We ran PBEsol ΔSCF on r2SCAN geometries on Sb incorporated on the Al sublattice (SbAl) in alpha-alumina (charge -2, atom: Al with 6 O at 1.88 to 2.21 Å, 2.7 Å from the defect) (remark: such values missed their lab check, which had only other elements; less sure, as charge may have moved towards the hole) and found that its Al 2p binding energy shift with respect to the pristine bulk is -0.97 eV.